{"compound": "SrSmGaO4", "space_group": "Pna21", "method": "r²SCAN, over all directions", "conduction-band effective mass [m_0]": 0.46}
{"compound": "magnesium cadmium telluride (MgCdTe2)", "space_group": "I-42d", "method": "r²SCAN+rVV10, without spin-orbit coupling, over all directions", "conduction-band effective mass [m_0]": 0.17}